amorphous Si3N4 with 4.3 NH2 and 4.3 NH per nm², O atom (bonded to N and Si of the surface) of adsorbed atomic O, coverage 0.86 per nm²; HSE06 ΔSCF on r²SCAN+rVV10 geometries (remark: its lab check passed, but had no case like this; one small patch, and a learned potential made the glass; the surface is metastable, as it has a lower form; a bond of the surface opens; less sure, as electrons probably drifted into a level that the hole pulls down); core-level O 1s binding energy (from the vacuum level of the adsorbate-free surface, calibrated to one measured line) 535.89 eV
reaction MoCl* → Mo* + Cl* on Si-terminated tetragonal MoSi2(112) precovered with 7.3 Si per nm², simulation cell of 1.24 nm² in the surface plane; harmonic transition-state theory on r²SCAN+rVV10//rev-vdW-DF2 (remark: the same calculation in rev-vdW-DF2 missed its lab check on clean surfaces' barriers; the surface itself rearranges; the layer rearranges into a lower form than its reference; the saddle has no imaginary mode on a rigid slab; the layer rearranges into a higher form than its reference, and a lower one may exist; the search may have missed a lower arrangement of the layer; the products may have a lower form, or attract); log10 of the backward rate constant in s⁻¹ (300 °C, per site at unit coverages) 10.0